Simulation summary

At the HSE06 on r2SCAN geometries level, an O atom (bonded to 2 Ga and 1 Zn; 2.62 Å from the defect) at an O vacancy holding one H (charge -1; as H on metal; the missing O was bonded to 1 Ga and 2 Zn; nearest metals Zn at 1.6 Å, Ga at 1.7 Å, Zn at 2.1 Å, Zn at 2.8 Å and Zn at 3.7 Å) in low-density a-InGaZnO<sub>4</sub> (ρ = 5.24 g/cm³) (remark: such values missed their lab check; a learned potential made the glass; it may ionize in a larger cell; metals trap two of the electrons, and in HSE06 such forms are almost never as stable as charge +1; the sign means little, as η is near 1) shows a C_Q(¹⁷O) of -5.47 MHz.
At the dielectric-dependent range-separated hybrid r2SCAN level, substitutional point defect As_N in an unsupported h-BN monolayer (remark: such values missed their lab check) shows a charge-state transition level (+/0) referenced to the VBM of 0.54 eV, an ε(+1/0) − E<sub>vac</sub> of -7.30 eV, a charge-state transition level (0/-) referenced to the VBM of 7.13 eV and an ε(0/-1) − E<sub>vac</sub> of -0.71 eV.
According to PBEsol on r2SCAN+rVV10 geometries, a (100)-oriented TiO<sub>2</sub>/HfO<sub>2</sub> superlattice in the rutile structure (2 then 2 cation planes per repeat, zero-stress cell, Pc (No. 7), axes as in ideal rutile) (remark: this method missed its lab check) has a high-frequency dielectric constant along a of 5.62, an ε<sub>∞</sub> along b of 5.75 and an optical dielectric constant along the c axis of 6.11.
According to r2SCAN+rVV10, wurtzite AlN with Mg on 8.33% of the cation sites and Hf on 8.33% of the cation sites ((0001) film at +3% biaxial strain, one quasi-random Al40Mg4Hf4N48 cell, single domain) (remark: not checked against measurements) has a piezoelectric tensor component e<sub>33</sub> of 2.78 C/m2, a piezoelectric tensor component e<sub>31</sub> of -0.53 C/m2, a piezoelectric tensor component e<sub>15</sub> of -0.11 C/m2 and an e<sub>31</sub>,f of -2.02 C/m2.
According to DFT (r2SCAN), P21/c HfO<sub>2</sub> with 12.5% of the cations replaced by La, charge-balanced by O vacancies at 3.12% site concentration (on a (001) polar-phase template at 0% epitaxial strain, in its own energetically favored orientation, one Hf<sub>28</sub>La<sub>4</sub>O<sub>62</sub> quasirandom configuration) (remark: not checked against measurements) has a mean strain-clamped static permittivity, electronic plus ionic of 18.9, a static permittivity normal to the film at fixed strain, with its long axis along the film's normal and its twofold axis in the film's plane of 16.7, a mean electronic dielectric constant of 4.50, a lowest principal static dielectric constant at constant strain of 16.4, an intermediate principal static κ at fixed strain of 19.8 and a highest principal component of the static clamped-strain permittivity of 20.6.
At the DFT (r2SCAN) level, an In atom (bonded to 6 O; 3.87 Å from the defect) at interstitial H (charge -1; as a hydroxyl; nearest metals Ga at 2.4 Å, In at 2.6 Å, Zn at 2.7 Å, In at 2.7 Å and In at 2.9 Å) in amorphous oxide with a metal composition of In:Ga:Zn = 3:1:2 (remark: not checked against measurements; a learned potential made the glass; metals trap two of the electrons, and in HSE06 such forms are almost never as stable as charge +1; includes a lasting rearrangement of the glass; without the cell's charged background, about 0.2 eV higher per unit of positive charge; with the core hole its sign may differ) shows a ΔE<sub>B</sub>(In 1s, initial state) with respect to the pristine-film In average of -0.27 eV and an initial-state contribution to the In 1s binding energy shift, referenced to the same atom with no defect present of 0.15 eV.
At the harmonic transition-state theory on rev-vdW-DF2 level, the conversion of Ru(CH3CH(CH2)CH3)F4* + H* to RuF4* + CH3CH(CH3)CH3* over the Al-terminated (100) surface of RuAl (remark: this method missed its lab check on barriers; the saddle is only one stage's, and another may be higher; a much lower path may exist; DFT didn't follow the whole path) shows a log10 of the forward rate coefficient in s⁻¹ per surface site at 200 °C, for unit coverages of the reactants of 0.1, a log10 of the forward rate coefficient in s⁻¹ per surface site at 300 °C, for unit coverages of the reactants of 2.4, a log10 of the forward rate coefficient in s⁻¹ per surface site at 400 °C, for unit coverages of the reactants of 3.9 and a 300 °C reverse rate constant per site at unit coverages, log10(k/s⁻¹) of -1.9.
At the hybrid DFT (HSE06) level, the N–Si complex (N<sub>O</sub>–Si<sub>In</sub>) in bixbyite indium(III) oxide (charge +3, spin 1/2, on the In site with 6 O at a mean 2.19 Å, about C1 symmetry, nucleus: Si with 4 O at 1.73 to 1.82 Å and 1 N at 1.79 Å, part of the defect, 1.79 Å from the atom with the most spin) (remark: the isotropic part lacks core polarization) shows a smallest-magnitude principal value of the ²⁹Si hyperfine tensor of 32.9 MHz, a median-magnitude eigenvalue of A(²⁹Si) of 33.3 MHz and a largest-magnitude principal component of A(²⁹Si) of 33.6 MHz.
According to scalar-relativistic r2SCAN, the Ga–Au pair (neutral atoms, isolated) (lowest unrestricted SCF solution located) has a mean-square total spin ⟨S²⟩ at a distance of 0.8 Å of 2.01, a mean-square total spin ⟨S²⟩ at a distance of 0.9 Å of 2.01, a mean-square total spin ⟨S²⟩ at a distance of 1 Å of 2.01, a mean-square total spin ⟨S²⟩ at a distance of 1.1 Å of 2.01, a mean-square total spin ⟨S²⟩ at a distance of 1.2 Å of 2.01 and a mean-square total spin ⟨S²⟩ at a distance of 1.3 Å of 0.00.
At the r2SCAN on a learned potential's geometries level, an additional Cl atom in a-WSi<sub>2</sub> (ensemble average over cells) (remark: a learned potential made the glass; too high, as those sites weren't relaxed in DFT) shows a median energy of its other sites above the most stable of 3.00 eV.
At the DFT (r2SCAN) level, Nb (niobium metal) [Im-3m, #229] (tensile loading in the [110] direction, uniaxial stress state) shows a volume strain ε<sub>V</sub> in tension at ε = 1% of 0.1 %, a volume strain ε<sub>V</sub> in tension at ε = 1.75% of 0.1 % and a volume strain ε<sub>V</sub> in tension at ε = 2.5% of 0.2 %.
According to B3LYP-D4/C-PCM, F⁻-induced Si–N bond scission in the SiCN model cluster Si(OH)<sub>3</sub>-N(CH<sub>3</sub>)<sub>2</sub> in water (plus 3 explicit H2O, etchant conc. 1 M, proceeding associatively) (remark: this method missed its lab check; ωB97M-V's Si-N barriers are far below those from measured etch rates) has a Gibbs energy change at 25 °C on going from the structure at the foot of the ωB97M-V barrier to the one at its top of 51.6 kJ/mol.